{"formula": "TiRu2Cu", "sg": "P4/mmm", "xc": "DFT (PBEsol)", "volumetric mass density [g cm⁻³]": 9.762, "average nearest-neighbor distance [Å]": 2.578, "length of lattice vector a [Å]": 3.063, "c-axis length [Å]": 5.683, "average Cu-site bond length (8 nearest neighbors) [Å]": 2.566}
{"formula": "K2PdC2", "sg": "P-3m1", "case": "+2.4% uniaxial strain along [0001]", "xc": "DFT-LDA", "lowest optical phonon frequency at Γ (imaginary shown as negative) [cm⁻¹]": 56.82}
{"formula": "Sc5Ga2N7", "sg": "R-3m", "xc": "DFT (PBE)", "volumetric mass density [g cm⁻³]": 4.973, "average nearest-neighbor distance [Å]": 2.217, "length of lattice vector a [Å]": 3.166, "c-axis length [Å]": 53.35, "average Ga-site bond length (6 nearest neighbors) [Å]": 2.185}
{"formula": "WMo2ReS8", "sg": "Pmm2", "xc": "DFT (PBE)", "theoretical energy gap [eV]": 0.00}